Computed values

Q: What does DFT-HSE06 give for the point defect N_i in monoclinic As2Te3 (remark: this charge state isn't settled)?
A: The distance from the N atom to its nearest neighbour, As (charge -1) is 1.74 Å.

Task: estimate the DD-RSH-CAM result for interstitial N in zinc-blende AlAs [F-43m].
Answer: distance from the N atom to its nearest neighbour, As (charge +1) 1.77 Å, distance from the N atom to its nearest neighbour, As (charge 0) 1.80 Å, distance from the N atom to its nearest neighbour, Al (charge -1) 1.76 Å and distance from the N atom to its nearest neighbour, Al (charge -3) 1.89 Å